Computed values

Within r2SCAN+rVV10, Ga-doped polar orthorhombic ZrO<sub>2</sub> (Pca2₁) with Ga on 6.25% of cation sites and charge-compensating vacancies on 1.56% of O sites ((001) film at 0% biaxial strain, one quasi-random Zr30Ga2O63 cell, uniform polarization reversal with the polar and spacer layers swapping roles) (remark: this method missed its lab check; real films switch at far lower fields) is found to have a homogeneous-switching coercive field from the path's steepest slope, forward of 5.0 MV/cm and a backward-switching intrinsic E<sub>c</sub>, from the steepest gradient of the energy–polarization path of 3.0 MV/cm.

Sn-substituted Pca2₁ ZrO<sub>2</sub>, 6.25% of cation sites ((001) film at +2% biaxial strain, one quasi-random Zr30Sn2O64 cell, uniform polarization reversal with oxygen crossing the cation planes, through Pbcm) was studied in PBEsol (remark: the same calculation in r2SCAN+rVV10 missed its lab check; real films switch at far lower fields), where its homogeneous-switching coercive field from the path's steepest slope, forward equals 13.9 MV/cm and its backward-switching intrinsic E<sub>c</sub>, from the steepest gradient of the energy–polarization path equals 13.9 MV/cm.

Sc/Mo co-substituted Pca2₁ ZrO<sub>2</sub> (Sc on 6.25% of cation sites, Mo on 3.12% of cation sites) (stress-free, one quasi-random Zr29Sc2MoO64 cell, uniform polarization reversal through the tetragonal structure) was studied in r2SCAN (remark: the same calculation in r2SCAN+rVV10 missed its lab check; real films switch at far lower fields), where its homogeneous-switching coercive field from the path's steepest slope, forward equals 8.1 MV/cm and its backward-switching intrinsic E<sub>c</sub>, from the steepest gradient of the energy–polarization path equals 8.2 MV/cm.

Within r2SCAN, Si/Ti co-substituted Pca2₁ ZrO<sub>2</sub> (Si on 3.12% of cation sites, Ti on 3.12% of cation sites) (stress-free, one quasi-random Zr30SiTiO64 cell, uniform polarization reversal with oxygen crossing the cation planes, through Pbcm) (remark: the same calculation in r2SCAN+rVV10 missed its lab check; the polar phase is strongly distorted; real films switch at far lower fields) is found to have a homogeneous-switching coercive field from the path's steepest slope, forward of 32.7 MV/cm and a backward-switching intrinsic E<sub>c</sub>, from the steepest gradient of the energy–polarization path of 13.8 MV/cm.

Within r2SCAN+rVV10, Mg/Mo co-substituted Pca2₁ ZrO<sub>2</sub> (Mg on 3.12% of cation sites, Mo on 3.12% of cation sites) (stress-free, one quasi-random Zr30MgMoO64 cell, uniform polarization reversal with oxygen crossing the cation planes, through Pbcm) (remark: this method missed its lab check; real films switch at far lower fields) is found to have a homogeneous-switching coercive field from the path's steepest slope, forward of 13.5 MV/cm and a backward-switching intrinsic E<sub>c</sub>, from the steepest gradient of the energy–polarization path of 13.5 MV/cm.

Within PBEsol, Cd-doped wurtzite ZnO with Cd on 25% of cation sites ((0001) film at 0% biaxial strain, one quasi-random Zn36Cd12O48 cell, uniform polarization reversal through the layered hexagonal structure) (remark: the same calculation in r2SCAN+rVV10 missed its lab check; real films switch at far lower fields) is found to have a homogeneous-switching coercive field from the path's steepest slope, forward of 27.9 MV/cm and a backward-switching intrinsic E<sub>c</sub>, from the steepest gradient of the energy–polarization path of 26.8 MV/cm.

Sr-doped polar orthorhombic Hf<sub>0.5</sub>Zr<sub>0.5</sub>O<sub>2</sub> (Pca2₁) with Sr on 3.12% of cation sites and charge-compensating vacancies on 1.56% of O sites ((111) film at +2% biaxial strain, one quasi-random Zr16Hf15SrO63 cell, uniform polarization reversal with the polar and spacer layers swapping roles) was studied in PBEsol (remark: the same calculation in r2SCAN+rVV10 missed its lab check; another path to the same state is lower; real films switch at far lower fields), where its homogeneous-switching coercive field from the path's steepest slope, forward equals 12.6 MV/cm and its backward-switching intrinsic E<sub>c</sub>, from the steepest gradient of the energy–polarization path equals 12.1 MV/cm.

La-doped polar orthorhombic Hf<sub>0.75</sub>Zr<sub>0.25</sub>O<sub>2</sub> (Pca2₁) with La on 6.25% of cation sites and charge-compensating vacancies on 1.56% of O sites (stress-free, one quasi-random Hf23Zr7La2O63 cell, uniform polarization reversal through the tetragonal structure) was studied in PBEsol (remark: the same calculation in r2SCAN+rVV10 missed its lab check; the tetragonal structure is distorted; real films switch at far lower fields), where its homogeneous-switching coercive field from the path's steepest slope, forward equals 17.5 MV/cm and its backward-switching intrinsic E<sub>c</sub>, from the steepest gradient of the energy–polarization path equals 9.5 MV/cm.

Within PBEsol, Pca2₁ HfO<sub>2</sub> with 6.25% Al on cation sites and 3.12% H on anion sites (stress-free, one quasi-random Hf30Al2O62H2 cell, uniform polarization reversal with the polar and spacer layers swapping roles) (remark: the same calculation in r2SCAN+rVV10 missed its lab check; another path to the same state is lower; real films switch at far lower fields) is found to have a homogeneous-switching coercive field from the path's steepest slope, forward of 16.7 MV/cm and a backward-switching intrinsic E<sub>c</sub>, from the steepest gradient of the energy–polarization path of 11.8 MV/cm.

Within LDA, Y-doped polar orthorhombic HfO<sub>2</sub> (Pca2₁) with Y on 6.25% of cation sites and charge-compensating vacancies on 1.56% of O sites ((111) film at -3% biaxial strain, one quasi-random Hf30Y2O63 cell, uniform polarization reversal with oxygen crossing the cation planes, through Pbcm) (remark: the same calculation in r2SCAN+rVV10 missed its lab check; real films switch at far lower fields) is found to have a homogeneous-switching coercive field from the path's steepest slope, forward of 15.9 MV/cm and a backward-switching intrinsic E<sub>c</sub>, from the steepest gradient of the energy–polarization path of 15.6 MV/cm.

polar orthorhombic (Pca21) Hf<sub>0.5</sub>Zr<sub>0.5</sub>O<sub>2</sub> with N on 3.12% of the anion sites and compensating vacancies on 1.56% of the O sites ((001) film at -2% biaxial strain, one quasi-random Hf16Zr16O61N2 cell, uniform polarization reversal with the polar and spacer layers swapping roles) was studied in LDA (remark: the same calculation in r2SCAN+rVV10 missed its lab check; real films switch at far lower fields), where its homogeneous-switching coercive field from the path's steepest slope, forward equals 11.0 MV/cm and its backward-switching intrinsic E<sub>c</sub>, from the steepest gradient of the energy–polarization path equals 8.0 MV/cm.

Pca2₁ ZrO<sub>2</sub> with 3.12% Y on cation sites and 1.56% H on anion sites (stress-free, one quasi-random Zr31YO63H cell, uniform polarization reversal with the polar and spacer layers swapping roles) was studied in LDA (remark: the same calculation in r2SCAN+rVV10 missed its lab check; real films switch at far lower fields), where its homogeneous-switching coercive field from the path's steepest slope, forward equals 9.4 MV/cm and its backward-switching intrinsic E<sub>c</sub>, from the steepest gradient of the energy–polarization path equals 9.7 MV/cm.

polar orthorhombic (Pca21) Hf0.5Zr0.5O2 with Zn on 6.25% of the cation sites and W on 6.25% of the cation sites (stress-free, one quasi-random Hf14Zr14Zn2W2O64 cell, uniform polarization reversal with the polar and spacer layers swapping roles) was studied in r2SCAN (remark: the same calculation in r2SCAN+rVV10 missed its lab check; another path to the same state is lower; real films switch at far lower fields), where its homogeneous-switching coercive field from the path's steepest slope, forward equals 14.8 MV/cm and its backward-switching intrinsic E<sub>c</sub>, from the steepest gradient of the energy–polarization path equals 8.3 MV/cm.

Within r2SCAN+rVV10, Sn-substituted Pca2₁ Hf<sub>0.5</sub>Zr<sub>0.5</sub>O<sub>2</sub>, 6.25% of cation sites ((111) film at -2% biaxial strain, one quasi-random Hf15Zr15Sn2O64 cell, uniform polarization reversal with oxygen crossing the cation planes, through Pbcm) (remark: this method missed its lab check; real films switch at far lower fields) is found to have a homogeneous-switching coercive field from the path's steepest slope, forward of 14.2 MV/cm and a backward-switching intrinsic E<sub>c</sub>, from the steepest gradient of the energy–polarization path of 14.3 MV/cm.

wurtzite Al0.75Sc0.25N with Zr on 6.25% of the cation sites and compensating vacancies on 2.08% of the cation sites ((0001) film at -3% biaxial strain, one quasi-random Al32Sc12Zr3N48 cell, uniform polarization reversal through the layered hexagonal structure) was studied in LDA (remark: the same calculation in r2SCAN+rVV10 missed its lab check; real films switch at far lower fields), where its homogeneous-switching coercive field from the path's steepest slope, forward equals 29.1 MV/cm and its backward-switching intrinsic E<sub>c</sub>, from the steepest gradient of the energy–polarization path equals 29.0 MV/cm.

Within r2SCAN, wurtzite Zn0.67Mg0.33O with uncompensated vacancies on 4.17% of the O sites (stress-free, one quasi-random Zn32Mg16O46 cell, uniform polarization reversal through the layered hexagonal structure) (remark: the same calculation in r2SCAN+rVV10 missed its lab check; real films switch at far lower fields) is found to have a homogeneous-switching coercive field from the path's steepest slope, forward of 12.8 MV/cm and a backward-switching intrinsic E<sub>c</sub>, from the steepest gradient of the energy–polarization path of 13.2 MV/cm.

Within LDA, Ca-doped polar orthorhombic HfO<sub>2</sub> (Pca2₁) with Ca on 6.25% of cation sites and charge-compensating vacancies on 3.12% of O sites ((111) film at +2% biaxial strain, one quasi-random Hf30Ca2O62 cell, uniform polarization reversal with the polar and spacer layers swapping roles) (remark: the same calculation in r2SCAN+rVV10 missed its lab check; real films switch at far lower fields) is found to have a homogeneous-switching coercive field from the path's steepest slope, forward of 7.3 MV/cm and a backward-switching intrinsic E<sub>c</sub>, from the steepest gradient of the energy–polarization path of 4.2 MV/cm.

Within PBEsol, polar orthorhombic (Pca21) ZrO2 with S on 6.25% of the anion sites (stress-free, Zr32O60S4 cell, uniform polarization reversal through the tetragonal structure) (remark: the same calculation in r2SCAN+rVV10 missed its lab check; the tetragonal structure is distorted; real films switch at far lower fields) is found to have a homogeneous-switching coercive field from the path's steepest slope, forward of 13.3 MV/cm and a backward-switching intrinsic E<sub>c</sub>, from the steepest gradient of the energy–polarization path of 13.6 MV/cm.

Within LDA, Ba/Ta co-substituted Pca2₁ Hf<sub>0.5</sub>Zr<sub>0.5</sub>O<sub>2</sub> (Ba on 3.12% of cation sites, Ta on 6.25% of cation sites) (stress-free, one quasi-random Zr15Hf14Ta2BaO64 cell, uniform polarization reversal with oxygen crossing the cation planes, through Pbcm) (remark: the same calculation in r2SCAN+rVV10 missed its lab check; real films switch at far lower fields) is found to have a homogeneous-switching coercive field from the path's steepest slope, forward of 16.9 MV/cm and a backward-switching intrinsic E<sub>c</sub>, from the steepest gradient of the energy–polarization path of 17.0 MV/cm.

Within PBEsol, Hf<sub>0.5</sub>Zr<sub>0.5</sub>O<sub>2</sub> in space group Pca2₁ (No. 29) ((011) film at +2% biaxial strain, one quasi-random Hf16Zr16O64 cell, uniform polarization reversal with the polar and spacer layers swapping roles) (remark: the same calculation in r2SCAN+rVV10 missed its lab check; real films switch at far lower fields) is found to have a homogeneous-switching coercive field from the path's steepest slope, forward of 13.4 MV/cm and a backward-switching intrinsic E<sub>c</sub>, from the steepest gradient of the energy–polarization path of 12.9 MV/cm.

wurtzite-structure AlN containing 16.7 at.% gallium and 16.7 at.% gadolinium relative to total cations (stress-free, one quasi-random Al32Ga8Gd8N48 cell, uniform polarization reversal through the layered hexagonal structure) was studied in PBEsol (remark: the same calculation in r2SCAN+rVV10 missed its lab check; real films switch at far lower fields), where its homogeneous-switching coercive field from the path's steepest slope, forward equals 28.7 MV/cm and its backward-switching intrinsic E<sub>c</sub>, from the steepest gradient of the energy–polarization path equals 29.0 MV/cm.

Sc/P co-substituted Pca2₁ HfO<sub>2</sub> (Sc on 3.12% of cation sites, P on 3.12% of cation sites) (stress-free, one quasi-random Hf30ScPO64 cell, uniform polarization reversal through the tetragonal structure) was studied in PBEsol (remark: the same calculation in r2SCAN+rVV10 missed its lab check; the tetragonal structure is distorted; real films switch at far lower fields), where its homogeneous-switching coercive field from the path's steepest slope, forward equals 46.0 MV/cm and its backward-switching intrinsic E<sub>c</sub>, from the steepest gradient of the energy–polarization path equals 24.8 MV/cm.

wurtzite-structure Al<sub>0.75</sub>Sc<sub>0.25</sub>N containing 2.08 at.% calcium and 2.08 at.% silicon relative to total cations (stress-free, one quasi-random Al34Sc12SiCaN48 cell, uniform polarization reversal through the layered hexagonal structure) was studied in r2SCAN (remark: the same calculation in r2SCAN+rVV10 missed its lab check; real films switch at far lower fields), where its homogeneous-switching coercive field from the path's steepest slope, forward equals 19.6 MV/cm and its backward-switching intrinsic E<sub>c</sub>, from the steepest gradient of the energy–polarization path equals 18.6 MV/cm.

Y/Mo co-substituted Pca2₁ HfO<sub>2</sub> (Y on 12.5% of cation sites, Mo on 6.25% of cation sites) (stress-free, one quasi-random Hf26Y4Mo2O64 cell, uniform polarization reversal through the tetragonal structure) was studied in r2SCAN+rVV10 (remark: this method missed its lab check; probably an upper bound; real films switch at far lower fields), where its homogeneous-switching coercive field from the path's steepest slope, forward equals 11.7 MV/cm and its backward-switching intrinsic E<sub>c</sub>, from the steepest gradient of the energy–polarization path equals 9.6 MV/cm.